Simulation summary

Calculations on the O atom (of those within 4 Å) whose 1s level changes most at an O vacancy (charge +2) in melt-quenched amorphous InGaZnO4 (quench rate 3 K/ps) with LAK with a full core hole on r2SCAN geometries (remark: such values missed their lab check; a learned potential made the glass; some sites aren't minima in HSE06; some sites include a lasting rearrangement of the glass) yield a centroid of the O K-edge absorption (over 528 to 548 eV, with 1 eV broadening, calibrated to ZnO's measured peak, mean over the 4 sites where it's bonded to 1 In, 1 Ga and 1 Zn) of 538.51 eV, a centroid of the O K-edge absorption (over 528 to 548 eV, with 1 eV broadening, calibrated to ZnO's measured peak, mean over the 4 sites where it's bonded to 1 In, 1 Ga and 2 Zn) of 538.68 eV, a shift of the onset of the O K-edge absorption (relative to the same atom without the defect, mean over 38 sites) of -0.20 eV, a shift of the onset of the O K-edge absorption (relative to the same atom without the defect, lowest of 38 sites) of -1.60 eV, a shift of the onset of the O K-edge absorption (relative to the same atom without the defect, highest of 38 sites) of 1.13 eV and a scatter (1σ) of the shift of the onset of the O K-edge absorption (over 38 sites) of 0.60 eV.
With LAK with a full core hole on r2SCAN geometries, we obtain for the O atom (of those within 4 Å) whose 1s level changes most at an O vacancy (charge +2) in amorphous In-Ga-Zn-O (In:Ga:Zn = 5:1:6) (remark: such values missed their lab check; a learned potential made the glass; some sites aren't minima in HSE06; some sites include a lasting rearrangement of the glass) a centroid of the O K-edge absorption (over 528 to 548 eV, with 1 eV broadening, calibrated to ZnO's measured peak, mean over the 3 sites where it's bonded to 2 In and 1 Zn) of 538.34 eV, a centroid of the O K-edge absorption (over 528 to 548 eV, with 1 eV broadening, calibrated to ZnO's measured peak, mean over the 3 sites where it's bonded to 4 In) of 537.96 eV, a centroid of the O K-edge absorption (over 528 to 548 eV, with 1 eV broadening, calibrated to ZnO's measured peak, mean over the 5 sites where it's bonded to 1 In, 1 Ga and 2 Zn) of 538.42 eV, a centroid of the O K-edge absorption (over 528 to 548 eV, with 1 eV broadening, calibrated to ZnO's measured peak, mean over the 5 sites where it's bonded to 1 In and 3 Zn) of 538.45 eV, a shift of the onset of the O K-edge absorption (relative to the same atom without the defect, mean over 28 sites) of -0.36 eV and a shift of the onset of the O K-edge absorption (relative to the same atom without the defect, lowest of 28 sites) of -1.34 eV.
Calculations on a random O atom in amorphous In-Ga-Zn oxide (In:Ga:Zn = 2:1:2) (defect-free) with r2SCAN with a full core hole (remark: such values missed their lab check; a learned potential made the glass) yield a centroid of the O K-edge absorption (over 528 to 548 eV, with 1 eV broadening, calibrated to ZnO's measured peak, mean over 56 sites) of 538.49 eV, a centroid of the O K-edge absorption (over 528 to 548 eV, with 1 eV broadening, calibrated to ZnO's measured peak, lowest of 56 sites) of 537.98 eV, a centroid of the O K-edge absorption (over 528 to 548 eV, with 1 eV broadening, calibrated to ZnO's measured peak, highest of 56 sites) of 539.13 eV, a scatter (1σ) of the centroid of the O K-edge absorption (over 56 sites) of 0.27 eV and a centroid of the O K-edge absorption (over 528 to 548 eV, with 1 eV broadening, calibrated to ZnO's measured peak, mean over the 5 sites where it's bonded to 2 Ga and 1 Zn) of 538.76 eV.